Simulation summary

| crystal | space group | system | theory | remark | result | experiment |
|---|---|---|---|---|---|---|
| platinum tin phosphide (Pt<sub>5</sub>SnP) | P4/mmm, #123 | neutral missing platinum atom (VPt) (12-fold site), 28-atom supercell, referenced to the pure elements | DFT-HSE06 | doubtful: it includes the strain energy of another functional's geometry | defect formation energy 0.46 eV | - |
| Al<sub>3</sub>B<sub>5</sub>N<sub>5</sub>P<sub>3</sub> | Cm, #8 | nanosheet, 1 layer thick | DFT (LDA) | - | direction-averaged hole mass m<sub>h</sub> (harmonic mean) 0.324 m₀ | - |
| platinum zinc lead antimonide (Pt<sub>6</sub>Zn<sub>2</sub>PbSb<sub>3</sub>) | Pm, #6 | - | DFT-r2SCAN | - | formation enthalpy -0.43 eV atom⁻¹ | - |
| brownmillerite-type Sr<sub>2</sub>In<sub>2</sub>O<sub>5</sub> | - | - | evGW@r2SCAN | - | calculated largest spacing between adjacent energy levels near the Fermi level 2.563 eV; calculated energy separation between the highest filled and lowest empty states 2.563 eV | - |
| tantalum niobium carbide (Ta<sub>4</sub>Nb<sub>2</sub>C<sub>5</sub>) | C2/m, #12 | - | MS0 | - | average DOS within approximately ±0.4 eV of the Fermi level 0.327 states/eV per atom | - |
| W<sub>4</sub>Se<sub>3</sub>Te<sub>5</sub> | P3m1, #156 | antimony at the tellurium position (SbTe) (site 3 of 5), 1 in every 15 substituted | r2SCAN+rVV10 | - | energy of substitution 1.23 eV | - |
| Ba2SiO4 | P21/m | - | HSE06+BSE | - | RI at 589 nm (incl. excitons) 1.857 | Ba2SiO4 (Pnma): refractive index = 1.81 (at 589 nm, least principal value) |
| Ti-Rh-Cu compound Ti<sub>6</sub>RhCu | I4/mmm, #139 | (100)-oriented surface, slab thickness = 4.3 Å | HISS | - | average DOS within approximately ±0.2 eV of the Fermi level 0.709 states/eV per atom | - |